Simulation summary

| Crystal | System | Method | Remark | Result |
|---|---|---|---|---|
| clean wurtzite ZnO(10-10) | surface O atom (bonded to 4 Zn; 1.0 Å below the surface's top heavy atom; one of 8 alike) | r²SCAN+rVV10 | - | shortest bond length O-Zn 1.91 Å; longest bond length O-Zn 2.02 Å |
| InGaZnO$_4$ (amorphous, bare surface) | surface O atom (bonded to 3 Zn, and to Si of the adsorbate; 1.5 Å below the adsorbate-free surface's top heavy atom) beside intact adsorbed SiH2I2, surface coverage 0.86 nm⁻² | r²SCAN+rVV10 | one small patch, and a learned potential made the glass; at best metastable, as a reacted form is lower | shortest bond length O-Zn 2.04 Å; longest bond length O-Zn 2.16 Å; bond length O-Si (to the adsorbate) 1.67 Å |